Compound	System	Theory	Remark	Free-surface segregation energy from a substitutional site in bulk Rh (negative if bound) (solute at its most stable site on either fracture surface) [eV]
Co at the Σ5 symmetric tilt grain boundary on the (210) plane with [001] tilt axis in fcc Rh	solute concentration at the boundary of 1 atom/0.81 nm²	r2SCAN	not checked against measurements; the host has moments that may be an artifact	-0.43